compound	symmetry	method	remark	εs	experiment
YAlO3	R32	DFT-PBEsol	-	18.0	YAlO3 (Pnma): static permittivity 16 (300 K, at 10 GHz)
La2AlGaO6	R-3, #148	DFT-PBEsol	-	29.8	-
MgCdS2	Cm	DFT-r2SCAN	-	7.5	-
HfZr2TiO8	P-42m, #111	DFT-PBE	-	32.5	-
ScInN2	Pmm2, #25	DFT-PBEsol	-	45.5	-
Zn4SnSiO8	F-43m, #216	r2SCAN+D3(BJ)-ATM	-	14.0	-
HfZrGeSiO8	I-4	DFT-PBEsol	-	16.6	-
Zn2SeS	P-4m2, #115	DFT-PBEsol	-	9.7	-
ZnCdSSe	Pm, #6	DFT-PBE	doubtful	11.0	-
Ga4AsP3	P-43m, #215	DFT-PBE	doubtful	13.9	-
Li3PSeS3	Cm, #8	DFT-r2SCAN	-	6.9	-
Sc2AlN3	C2/m, #12	DFT-PBEsol	doubtful	41.7	-
zinc-blende MgSe	-	DFT-PBEsol	-	7.2	-
Sc4MgZnO8	F-43m	DFT-PBEsol	-	15.9	-
YInAlGaO6	R3, #146	DFT-PBEsol	-	16.2	-
Li2ZrMoO6	R3, #146	DFT-PBE	-	36.7	-